First-principles data

We ran LAK on r2SCAN geometries on an In atom (bonded to 6 O; 3.88 Å from the defect) at an O vacancy (charge +2; the missing O was bonded to 1 In, 1 Ga and 1 Zn; nearest metals In at 2.6 Å, Zn at 2.7 Å, Zn at 2.8 Å, Ga at 2.9 Å and In at 3.1 Å) in amorphous InGaZnO₄ quenched at 270 K/ps (remark: such values missed their lab check, which had only other elements; a learned potential made the glass; includes a lasting rearrangement of the glass) and found that its ¹¹⁵In quadrupole coupling C_Q (eQV_zz/h) is 242 MHz.